Calculated properties

2H-SnS2 in P-3m1
functional: phonons at Γ and the response to a field (r2SCAN+rVV10)
static relative permittivity supplied to AMSET: 13.1
effective polar phonon frequency in energy units: 39 meV

AgGaSe₄Zn₂ in #121
functional: phonons at Γ and the response to a field (r2SCAN)
static relative permittivity supplied to AMSET: 10.0
effective polar phonon frequency in energy units: 29 meV

CdGaSbTe in Pmn21, temperature: 300, bands: hse06, carriers: electrons, doping: 19
functional: phonons at Γ and the response to a field (r2SCAN+rVV10)
static relative permittivity supplied to AMSET: 13.4
effective polar phonon frequency in energy units: 22 meV

Mg2ZnTe3 in Cc
functional: phonons at Γ and the response to a field (r2SCAN+rVV10)
static relative permittivity supplied to AMSET: 8.2
effective polar phonon frequency in energy units: 31 meV

ordered In₀.₂Al₀.₈Sb in #44
functional: phonons at Γ and the response to a field (r2SCAN+rVV10)
static relative permittivity supplied to AMSET: 12.3
effective polar phonon frequency in energy units: 31 meV

HgCd4Se5 in R3m
functional: phonons at Γ and the response to a field (r2SCAN+rVV10)
static relative permittivity supplied to AMSET: 12.3
effective polar phonon frequency in energy units: 20 meV

Cd3BeS4 in Pmn21, temperature: 900, bands: hse06, carriers: holes, doping: 19
functional: phonons at Γ and the response to a field (r2SCAN+rVV10)
static relative permittivity supplied to AMSET: 8.7
effective polar phonon frequency in energy units: 38 meV

GeInTe₃ in #148, temperature: 600, bands: hse06, carriers: holes, doping: 19
functional: phonons at Γ and the response to a field (r2SCAN+rVV10)
static relative permittivity supplied to AMSET: 17.9
effective polar phonon frequency in energy units: 16 meV